Computed values

Crystal; Symmetry; Case; Theory; Result; measured
beta-mercury sulfide; -; -; DFT-PBEsol; "longitudinal sound velocity v_l (polycrystalline) 3.257 km s⁻¹; shear sound speed (polycrystalline) 1.417 km s⁻¹; elastic-constant Debye temperature T_D 161.9 K"; "HgS (cinnabar, P3121): longitudinal speed of sound = 2.4 km/s, transverse speed of sound = 1.27 km/s; HgS (phase not stated): Debye temperature = 152 K (calorimetric, extrapolated to 0 K)"
W2Mo2Se3Te5; Pm; +0.75% biaxial strain in the (001) plane; optB88-vdW; electronic density of states near the Fermi level (within about 0.4 eV) 0.310 states/eV per atom; -